First-principles data

With transition-state theory on rev-vdW-DF2//r2SCAN+rVV10 (no better than guessing on published processes), we obtain for the initial uptake of bis(tert-butylimido)bis(dimethylamido)molybdenum after the inhibitor aniline (100 Pa; a full layer wherever it stays) on clean W(110) vs. a-Si$_{3}$N$_{4}$ bearing 4.3 NH$_{2}$/nm² and 4.3 NH/nm² (precursor pressure of 10 Pa) (remark: this method missed its lab check on sticking probabilities; first steps on ideal surfaces, not a film's selectivity; one patch of a glass that a learned potential made; the slab has a lower form; this approach missed its lab check on selectivity; uptake on W(110) is rough) a log10 of the uptake selectivity for W(110) over Si$_{3}$N$_{4}$ (ratio of rates) at 150 °C of 4.0, a log10 of the uptake selectivity for W(110) over Si$_{3}$N$_{4}$ (ratio of rates) at 250 °C of 3.0 and a log10 of the uptake selectivity for W(110) over Si$_{3}$N$_{4}$ (ratio of rates) at 350 °C of 2.3.